DFT results

1. ZrFeCo4 (space group F-43m), neutral Fe-on-Co antisite (Fe_Co), 24-atom supercell, elemental reference states: r2SCAN+rVV10 E_f 0.0 eV
2. Y2Pt3Cu (space group P63/mmc), (10-10) surface, 9.4 Å film: r2SCAN meta-GGA WF 3.5 eV
3. MgB4 (space group Pnma), Ag substitutional on Mg (Ag_Mg), on 1 of 8 sublattice sites: rVV10 calculated widest gap in the density of states around EF 0.273 eV, calculated occupied-unoccupied gap 0.000 eV
4. MgPtPdGe (space group F-43m), (110) surface plane, 6.6 Å slab: r2SCAN+rVV10 (remark: doubtful: it includes the strain energy of another functional's geometry) surface energy σ 1.1 J/m²
5. Cu2NiZnTe4 (space group I-42m), Bi substitutional on Te (Bi_Te), on 1 of 16 sublattice sites: DFT-LDA average DOS within approximately ±0.4 eV of the Fermi level 0.698 states/eV per atom
6. Nb5AsTe2 (space group Cm), two solute atoms near each other: r2SCAN-L average DOS within approximately ±0.4 eV of the Fermi level 0.746 states/eV per atom
7. BaLa2ZnS5 (space group I4/mcm), Ce substitutional on La (Ce_La), on 1 of 8 sublattice sites: r2SCAN meta-GGA energy of substitution 0.3 eV
8. Ba2AlSiP (space group P-1), neutral P vacancy, 30-atom cell, from the pure elements: DFT (PBEsol) E_f 1.9 eV
9. Rh2ZnIn5 (space group P42/m), neutral vacant In site (Va_In) (2-fold site), 32 atoms/cell: HSE06 hybrid DFT average DOS within approximately ±0.4 eV of the Fermi level 0.291 states/eV per atom
10. LaCoN3 (space group C2/m), (010) surface plane, 4.0 Å slab: BLYP calculated smallest valence-to-conduction band gap at the same k-point 0.503 eV
11. Cs2PbF2Cl2 (space group I4/mmm), (100) surface plane, 7.3 Å slab: DFT (PBEsol) conduction band minimum below the vacuum level 1.6 eV
12. PtNi2Cu3 (space group Cm): OFR2 average DOS within approximately ±0.4 eV of the Fermi level 1.135 states/eV per atom